## Ir5CoAl6 (Cmmm), (010)-oriented surface, 19.1 Å film
PBE results
calculated energy gap: 0.0 eV

## delta3-MoN
PBEsol results
density of states within about 0.4 eV of the Fermi energy: 0.401 states/eV per atom